## YCo4Sn6 (#121)
PBEsol+DMFT results
calculated VBM–CBM gap: 0.00 eV